Simulation summary

Task: estimate the RPBE on rescaled r2SCAN geometries result for the V_Co–S complex in CoSi [P213, No. 198] (S with 3 Co and 5 Si neighbors, incl. Co vacancy formation, μ_S from H2S with H2 as product, μ_Co from pure Co) (remark: not checked against measurements).
Answer: heat of solution without zero-point correction 5.06 eV and ZPE-corrected solution energy (ZPE from r2SCAN) 4.98 eV

Task: estimate the RPBE on r2SCAN geometries result for an extra Hf atom in amorphous Ti35Al15N50 (relaxed from the largest voids, mean over sites) (remark: not checked against measurements; a learned potential made the glass; an estimate, as the glass settled further at some sites).
Answer: heat of solution relative to bulk Hf -0.82 eV

Task: estimate the RPBE on rescaled r2SCAN geometries result for the V_N–P complex in NTa [P-6m2, No. 187] (6 Ta and 8 N around the P atom, energy to form the vacancy counted, P2 gas as the P source, removed N placed in a pure N reservoir) (remark: not checked against measurements).
Answer: heat of solution without zero-point correction 1.91 eV and ZPE-corrected solution energy (ZPE from r2SCAN) 1.98 eV

Task: estimate the optB86b-vdW on r2SCAN geometries result for iron incorporated on the nickel sublattice (Fe_{Ni}) in Ni3Si [Pm-3m, No. 221] (remark: not checked against measurements).
Answer: dissolution energy of Fe with elemental bulk Fe and Ni as reference states 0.58 eV